Calculated properties

r²SCAN+U gives In3WO6 (indium tungsten oxide) (P-1, No. 2) a formation energy per atom of -1.81 eV per atom.

r2SCAN gives Ca3TiOS4 (P4/mmm, No. 123) a formation energy per atom of -2.20 eV per atom.